DFT results

optB88-vdW//rev-vdW-DF2 predicts that C₂H₅ adsorbed on the η2-phase CuAl (001) surface, Al/Cu-terminated, in the b < c < a cell setting (slab cell with a surface area of 1.23 nm²) (remark: not checked against measurements) has an average formation energy per adsorbate at a coverage of 6.5 nm⁻², relative to gas-phase CH₄ and H₂ of 0.90 eV and an average formation energy per adsorbate at a coverage of 8.1 nm⁻², relative to gas-phase CH₄ and H₂ of 1.15 eV.